Computed values

Formula & Space group & Theory & Calculated E$_{g}$ [eV] \\
\hline
ordered Sc$_{0.875}$Al$_{0.125}$N & #65 & DSH & 1.4 \\